DFT results

Nb6MnRh in Pm-3, (110) surface, ending in half a plane of Nb over 2 Nb and MnRh by r2SCAN → surface energy 2.8 J/m2
c-hafnium(IV) nitride (110), top layer half a layer of Hf, then HfN by r2SCAN → surface energy 2.4 J/m2
CuMg2O3 (201) in No. 12, top layer O, then CuMg2O by r2SCAN → surface energy 0.7 J/m2
briartite (Cu2FeGeS4), (001) face, top layer half a layer of Cu, then 2 S by r2SCAN → surface energy 0.5 J/m2